[r2SCAN+rVV10 with HSE06 band edges] P-3m1 HfS2(0001) on R-3m CdCN2(11-20): valence band step from CdCN2 to HfS2 = -0.982 eV, conduction band step from CdCN2 to HfS2 = -2.73 eV
[r2SCAN+rVV10 with HSE06 band edges] AgAlS2 (101) (I-42d) on NbRuSb (110) (F-43m): valence band step from NbRuSb to AgAlS2 = -1.56 eV, conduction band step from NbRuSb to AgAlS2 = 0.639 eV